crystal	system	theory	remark	thermodynamic threshold energy at 0 K [eV]
gas-phase dissociative electron attachment e⁻ + Te(NH2)(NEtMe) → Te(NEtMe) + NH2⁻	-	B2GP-PLYP-D3(BJ)//ωB97X-D3(BJ)	not checked against measurements	1.49
gas-phase negative ion formation via e⁻ + IrBr(CO)₃ → Ir(CO)₃⁻ + Br	-	CCSD(T)//ωB97X-D3(BJ)	not checked against measurements	0.93
reaction LaO(g) + e⁻ → La⁺(g) + O⁻(g) + e⁻	-	B2GP-PLYP-D3(BJ)//ωB97X-D3(BJ)	not checked against measurements; an atom's spin-orbit lowering may be too small	12.06
gas-phase dissociative electron attachment e⁻ + c-C2H4O → C2H3O (SMILES [CH]1CO1) + H⁻	parent molecule: ethylene oxide	ωB97M-V//ωB97X-D3(BJ)	not checked against measurements	3.65
gas-phase dissociative ionization e⁻ + Si(nPr) → Si⁺ + nPr + 2 e⁻	-	CCSD(T)//ωB97X-D3(BJ)	not checked against measurements	10.92
gas-phase DEA channel Co(SiH₃)(CO)₃ + e⁻ → Co(CO)₃⁻ + SiH₃	-	ωB97M-V//ωB97X-D3(BJ)	not checked against measurements; the double hybrid and the other functionals disagree	0.71
gas-phase negative ion formation via e⁻ + SiOCl₂ → SiCl₂⁻ + O	-	PBE0-D3(BJ)//ωB97X-D3(BJ)	not checked against measurements	4.03
electron-induced loss of a singly charged oxygen cation from gas-phase ScOBr leaving neutral ScBr and 2 free electrons	-	B2GP-PLYP-D3(BJ)//ωB97X-D3(BJ)	not checked against measurements; a ground state's spin is unsure	20.90